Formula  Symmetry  System  Theory  Remark  Result  experimental value
ZnInGaO4  R3m  point defect Mn_Zn  HSE06  less sure for a partly filled d or f shell; the host's gap may be too narrow; this method missed its lab check  (0/+) charge transition level above the VBM 2.19 eV; (0/+) charge transition level below the CBM 0.85 eV  -
single Cl atom adsorbed on free-standing puckered GeS monolayer  -  -  r2SCAN+rVV10 with spin–orbit coupling  one charge is never the lowest in HSE06 (negative U); such values missed their lab check  (0/+) charge transition level above the VBM 0.72 eV; (0/+) charge transition level below the CBM 1.24 eV; position of the +1/0 defect transition level relative to E_vac -4.62 eV; (-/0) charge transition level above the VBM 0.80 eV; (-/0) charge transition level below the CBM 1.15 eV; position of the 0/-1 defect transition level relative to E_vac -4.53 eV  -
GaP  -  point defect Zn_i  DD-RSH-CAM  a lower state may be missing; the guest may have taken a host atom's site; this method missed its lab check  (0/2+) charge transition level above the VBM 1.40 eV; (0/2+) charge transition level below the CBM 0.92 eV  -
Pb2ZrTiO6  R3m  interstitial Ta  DD-RSH-CAM  a lower state may be missing; the guest may have taken a host atom's site; spin-orbit coupling matters here, and is left out; less sure for a partly filled d or f shell; an unsure finite-size correction; this method missed its lab check  (4+/5+) charge transition level above the VBM 2.71 eV; (4+/5+) charge transition level below the CBM 1.68 eV  -
zinc-blende CdS  F-43m  Sn on Cd's site  HSE06  a charge may not be stable  (+/2+) charge transition level above the VBM 1.47 eV; (+/2+) charge transition level below the CBM 0.64 eV; (0/+) charge transition level above the VBM 1.54 eV; (0/+) charge transition level below the CBM 0.57 eV  -
Si2N2O  Cmc2_1  point defect V_N, spin magnetic moments of 0 and 1 μB in charge states -1 and -2, respectively  HISS  this method missed its lab check  (2-/-) charge transition level above the VBM 6.80 eV; (2-/-) charge transition level below the CBM 0.63 eV  -
low quartz (SiO2)  -  point defect Re_Si  DD-RSH-CAM  spin-orbit coupling matters here, and is left out; less sure for a partly filled d or f shell; the host's gap may be too wide  (+/2+) charge transition level above the VBM 2.89 eV; (+/2+) charge transition level below the CBM 8.03 eV; (0/+) charge transition level above the VBM 5.76 eV; (0/+) charge transition level below the CBM 5.16 eV; (-/0) charge transition level above the VBM 7.44 eV; (-/0) charge transition level below the CBM 3.48 eV  -
4H-SiC  -  point defect Ti_Si, ground-state configuration in each charge state  r2SCAN  one charge would lose its carrier to a band; not checked against measurements  (-/0) charge transition level above the VBM 2.73 eV; dε(0/-1)/dP, referenced to the VBM 12 meV/GPa; pressure coefficient of the (0/-1) transition level relative to the conduction band, as depth below the CBM -10 meV/GPa  SiC (4H, P63mc): defect level below the conduction band 0.16 eV (for Ti, acceptor)
monoclinic HfO2  P2_1/c  point defect Fe_i  HSE06  a lower state may be missing; less sure for a partly filled d or f shell; a charge may not be stable; the carriers may be the host's own; the host's gap may be too narrow; this method missed its lab check  (3+/4+) charge transition level above the VBM 0.13 eV; (3+/4+) charge transition level below the CBM 5.56 eV  -
MgO  -  point defect Tc_Mg, ground-state configuration in each charge state  DD-r2SCAN  not checked against measurements  (0/+) charge transition level above the VBM 5.25 eV; dε(+1/0)/dP, referenced to the VBM 1 meV/GPa; pressure coefficient of the (+1/0) transition level relative to the conduction band, as depth below the CBM 63 meV/GPa  -
interstitial oxygen in amorphous gallium zinc oxide (Ga:Zn = 1:2)  -  peroxide site, bond lengths at q = 0: O(1)–Ga 1.95 Å, O(1)–Zn 2.07 and 2.25 Å, O(2)–Zn 2.07 and 2.09 Å  r2SCAN  a learned potential made the glass; not checked against measurements, and a related check on crystals missed; one site in one model  (2-/0) charge transition level above the VBM 0.31 eV  -
added Al atom in a-SiN:H (H content 20 at.%)  -  averaged over the lowest-energy site in each cell  r2SCAN  not checked against measurements; the glass is a bond-switching model; the guest binds to a flaw of the glass in some cells  (+/3+) charge transition level above the VBM 0.43 eV  -
GaAs  -  point defect N_i  HSE06  a lower state may be missing; spin-orbit coupling matters here, and is left out; this method missed its lab check  (-/0) charge transition level above the VBM 0.83 eV; (-/0) charge transition level below the CBM 0.53 eV  -
β-Si3N4  -  point defect As_Si  G0W0 from r2SCAN + r2SCAN relaxation energies  an unsure finite-size correction; the host's gap may be too narrow; not converged with the cell's size; not checked against measurements  (3-/-) charge transition level above the VBM 5.38 eV  -
substitutional W on the B site (W_B) in freestanding monolayer h-BN  -  -  HSE06  such values missed their lab check  (+/2+) charge transition level above the VBM -1.20 eV; position of the +2/+1 defect transition level relative to E_vac -7.77 eV; (0/+) charge transition level above the VBM 1.37 eV; position of the +1/0 defect transition level relative to E_vac -5.20 eV; (-/0) charge transition level above the VBM 5.11 eV; position of the 0/-1 defect transition level relative to E_vac -1.46 eV  -
zircon-type HfSiO4  -  point defect Al_i  DD-RSH-CAM  a lower state may be missing; the guest may have taken a host atom's site; the carriers may be the host's own; a charge may not be stable; this method missed its lab check  (3-/-) charge transition level above the VBM 7.82 eV; (3-/-) charge transition level below the CBM 1.04 eV  -